Computed values

compound	symmetry	case	method	remark	surface energy [J/m2]	observed
monoclinic O2Zr	-	(001) facet, 7.8 Å film	DFT (PBEsol)	-	1.4	O2Zr (monoclinic, P21/c): mean surface energy 1.9 J/m² (surface enthalpy, derived from calorimetric data)
tetragonal scheelite BiO4V	-	(001) facet, 5.9 Å film	PET-MAD-S 1.6 (machine-learned potential)	-	0.4	-
As3Ga5P2	R3m	(11-20) facet, 4.0 Å film	PET-OMat-S (machine-learned potential)	-	0.5	-
TaW2Mo2	C2/m	(100) surface, 19.4 Å film	EAM (force field)	-	2.9	-
CsCl-type RuSi	-	(110) facet, 8.2 Å film	DFT (r2SCAN)	-	1.7	-
Al2NiRh	P4/mmm	(110) facet, 10.4 Å film	DFT (LDA)	doubtful: it includes the strain energy of another functional's geometry	1.9	-
wurtzite HgTe	-	(10-10) facet, 8.0 Å film	PBEsol+D3	-	0.3	-
theta-Al2O3	C2/m	(001) facet, 16.5 Å film	BLYP	doubtful: it includes the strain energy of another functional's geometry	1.5	Al2O3 (phase not stated): mean surface energy 0.905 J/m² (face)
Zn2SSe	P63mc	(10-10) surface, 10.3 Å film	DFT (PBE)	-	0.4	-
orthorhombic GaLiS2	-	(010) facet, 15.8 Å film	DFT (LDA)	doubtful: it includes the strain energy of another functional's geometry	0.6	-
Ge2MoSi4W2	Fmm2	(100) facet, 6.9 Å film	PET-OMAD-S (machine-learned potential)	-	2.0	-
AgCoCu2	P-6m2	(11-20) facet, 5.2 Å film	MACE-MPA-0 (machine-learned potential)	-	1.1	-
KNbS2	P63/mmc	(11-20) facet, 5.1 Å film	DFT (PBE)	doubtful: it includes the strain energy of another functional's geometry	0.9	-
Co2GeSi	P21	(100) facet, 13.6 Å film	DFT (PBEsol)	doubtful: it includes the strain energy of another functional's geometry	1.8	-
B31 NiSi	-	(001) facet, 8.3 Å film	DFT (PBE)	doubtful: it includes the strain energy of another functional's geometry	2.0	-
chalcostibite CuS2Sb	-	(010) facet, 3.8 Å film	PBE+D3	doubtful: it includes the strain energy of another functional's geometry	0.4	-
AlNbO4	Pnc2	(010) facet, 6.9 Å film	DFT (r2SCAN)	doubtful: it includes the strain energy of another functional's geometry	1.9	-
C3N3NbTa5	Amm2	(010) facet, 9.1 Å film	PET-OMAD-S (machine-learned potential)	-	3.4	-
AgNiSn2	P-3m1	(10-10) facet, 3.6 Å film	DFT (PBE)	-	0.7	-
CsCl-type MoTa	-	(110) facet, 13.6 Å film	EAM (force field)	-	2.2	-
Al8Nb3	C2/m	(110) facet, 7.1 Å film	DFT (PBE)	-	1.8	-
zincblende OZn	-	(110) facet, 9.7 Å film	DFT (LDA)	doubtful: it includes the strain energy of another functional's geometry	1.2	-
B4Fe	Pnnm	(010) facet, 5.3 Å film	DFT (PBEsol)	doubtful	4.1	-
Al2Cu	P-3m1	(10-10) facet, 12.3 Å film	DFT (r2SCAN)	doubtful: it includes the strain energy of another functional's geometry	1.2	-
Al2AsP	R3m	(11-20) facet, 5.9 Å film	PET-OMat-S (machine-learned potential)	-	0.8	-
HfTiB2	Pmn21	(100) surface, 4.7 Å film	PET-OMat-S (machine-learned potential)	-	2.8	-
Ni4TiW	C2/m	(100) facet, 11.6 Å film	PET-OMat-S (machine-learned potential)	-	2.4	-
gamma-Ni	-	(111) facet, 10.0 Å film	AM05	-	2.6	Ni (Fm-3m): mean surface energy 2.28 J/m² (solid-vapor surface)
AuCuSn2	Imm2	(010) facet, 15.7 Å film	DFT (PBE)	doubtful: it includes the strain energy of another functional's geometry	0.9	-
AlN2W	P3m1	(11-20) facet, 5.9 Å film	rSCAN	doubtful: it includes the strain energy of another functional's geometry	1.4	-
CN4Zr5	C2/m	(100) facet, 18.7 Å film	WC	doubtful: it includes the strain energy of another functional's geometry	3.0	-
Bi2Pt	P31m	(10-10) facet, 5.8 Å film	MACE-MPA-0 (machine-learned potential)	-	0.6	-